RPBE predicts that lateral Pt diffusion within the coincidence-lattice interface of Ir(111) on Ti-terminated TiN(111) (16:13 surface unit cells, twist angle 13.9°, in-plane strain in TiN of 0.8% and 0.8%) (remark: the same calculation in r2SCAN missed its lab check; an idealized interface; metastable, as the host can rebuild around the defect) has an activation energy including any defect formation (along [-101]) of 3.33 eV, an activation energy including any defect formation (along [1-21]) of 3.33 eV, an activation energy in the easiest direction minus the bulk's of -0.57 eV and an activation energy in the easiest direction minus the bulk's, plus the segregation energy of -0.93 eV.
r²SCAN gives Ag diffusion along the Σ11 (113)[1-10] symmetric tilt grain boundary in fcc Rh (remark: this method missed its lab check) an activation energy including any defect formation (along [1-10]) of 2.51 eV, an activation energy including any defect formation (along [33-2]) of 3.29 eV, an activation energy in the easiest direction minus the bulk's of -0.95 eV and an activation energy in the easiest direction minus the bulk's, plus the segregation energy of -1.31 eV.
GGA-PBEsol predicts that intergranular bismuth diffusion along the Σ3(111)[1-10] symmetrical tilt boundary in fcc copper (remark: the same calculation in r2SCAN missed its lab check) has an activation energy including any defect formation (along [1-10]) of 1.51 eV, an activation energy including any defect formation (along [11-2]) of 1.51 eV, an activation energy in the easiest direction minus the bulk's of -0.05 eV and an activation energy in the easiest direction minus the bulk's, plus the segregation energy of -0.02 eV.
RPBE gives F diffusion along the Σ19 (116)[1-10] symmetric tilt grain boundary in bcc W (remark: the same calculation in r2SCAN missed its lab check) an activation energy including any defect formation (along [1-10]) of 0.83 eV, an activation energy including any defect formation (along [33-1]) of 3.16 eV, an activation energy in the easiest direction minus the bulk's of -0.31 eV and an activation energy in the easiest direction minus the bulk's, plus the segregation energy of -3.91 eV.
GGA-PBEsol gives O diffusion along the coherent interface of Ir(111) with Ru(0001) (1:1 surface unit cells, twist angle 0°, in-plane strain in Ru of 0.5% and 0.5%) (remark: the same calculation in r2SCAN missed its lab check; an idealized interface) an activation energy including any defect formation (along [-101]) of 1.57 eV, an activation energy including any defect formation (along [1-21]) of 1.57 eV, an activation energy in the easiest direction minus the bulk's of -1.08 eV and an activation energy in the easiest direction minus the bulk's, plus the segregation energy of -1.87 eV.
r²SCAN gives F transport along the Σ9 (114) symmetric [1-10]-tilt grain boundary in face-centered cubic Ir (remark: this method missed its lab check) an activation energy including any defect formation (along [1-10]) of 0.98 eV, an activation energy including any defect formation (along [22-1]) of 3.52 eV, an activation energy in the easiest direction minus the bulk's of -1.96 eV and an activation energy in the easiest direction minus the bulk's, plus the segregation energy of -3.62 eV.
r²SCAN predicts that H transport along the symmetric Σ13 (431)[-111] tilt grain boundary in bcc Mo (remark: this method missed its lab check) has an activation energy including any defect formation (along [-111]) of 0.26 eV, an activation energy including any defect formation (along [2-57]) of 0.80 eV, an activation energy in the easiest direction minus the bulk's of 0.09 eV and an activation energy in the easiest direction minus the bulk's, plus the segregation energy of -0.69 eV.
RPBE predicts that lateral Be diffusion within the coincidence-lattice interface of Rh(111) on Ti-terminated TiN(111) (16:13 surface unit cells, twist angle 13.9°, in-plane strain in TiN of -0.4% and -0.4%) (remark: the same calculation in r2SCAN missed its lab check; an idealized interface) has an activation energy including any defect formation (along [-101]) of 2.38 eV and an activation energy including any defect formation (along [1-21]) of 2.38 eV.